Calculated properties

trigonal Mn3FeSb4 (P-3m1) by r²SCAN → formation energy per atom -0.1 eV atom⁻¹